{"formula": "cubic ScCu2Al intermetallic", "sg": "Fm-3m, #225", "xc": "r2SCAN", "dip position in the reflection spectrum [nm]": 420, "reflectance at the dip [%]": 32}
{"formula": "tetragonal Nb2FeIn intermetallic", "sg": "P4/mmm, #123", "xc": "r2SCAN", "dip position in the reflection spectrum [nm]": 510, "reflectance at the dip [%]": 53}
{"formula": "tetragonal yttrium iridium aluminum silicide (YIrAl4Si2)", "sg": "P4/mmm, #123", "xc": "r2SCAN", "dip position in the reflection spectrum [nm]": 420, "reflectance at the dip [%]": 47}
{"formula": "rhombohedral CuInSn2 intermetallic", "sg": "R3m, #160", "xc": "r2SCAN", "dip position in the reflection spectrum [nm]": 520, "reflectance at the dip [%]": 72}
{"formula": "tetragonal TaRh2Pd intermetallic", "sg": "P4/mmm, #123", "xc": "r2SCAN", "dip position in the reflection spectrum [nm]": 520, "reflectance at the dip [%]": 59}
{"formula": "tetragonal TaCoZn2 intermetallic", "sg": "P4mm, #99", "xc": "r2SCAN", "dip position in the reflection spectrum [nm]": 480, "reflectance at the dip [%]": 43}
{"formula": "tetragonal Ba5SrZn4 intermetallic", "sg": "P4/mmm, #123", "xc": "r2SCAN", "dip position in the reflection spectrum [nm]": 580, "reflectance at the dip [%]": 57}
{"formula": "rhombohedral Mg4Rh2CuAu intermetallic", "sg": "R-3m, #166", "xc": "r2SCAN", "dip position in the reflection spectrum [nm]": 500, "reflectance at the dip [%]": 50}
{"formula": "hexagonal BaCo2Al9 intermetallic", "sg": "P6/mmm, #191", "xc": "r2SCAN", "dip position in the reflection spectrum [nm]": 420, "reflectance at the dip [%]": 51}
{"formula": "LuPt2Si", "sg": "Pnma", "xc": "r2SCAN", "dip position in the reflection spectrum [nm]": 720, "reflectance at the dip [%]": 45}
{"formula": "YIr3B4", "sg": "P63/m", "xc": "r2SCAN", "dip position in the reflection spectrum [nm]": 400, "reflectance at the dip [%]": 45}
{"formula": "Ta5Ru6Cu", "sg": "Immm", "xc": "r2SCAN", "dip position in the reflection spectrum [nm]": 660, "reflectance at the dip [%]": 51}